Computed values

compound; symmetry; functional; result
Ni₆Zn₂C; P4/mmm; DFT-r2SCAN; V/N 10.6 Å^3/atom
CaAuGa; Pnma; DFT-PBEsol; ΔE_f -0.73 eV atom⁻¹